When orthorhombic Cu2Pt5Rh (Pbam, #55) is calculated with DFT (r2SCAN), the density of states at the Fermi level with spin-orbit coupling is 0.75 per eV per atom and the spin-orbit-corrected cohesive energy E_coh is 4.95 eV/atom. When SrAu6Ge3 (R3) is calculated with DFT (r2SCAN), the density of states at the Fermi level with spin-orbit coupling is 0.39 per eV per atom.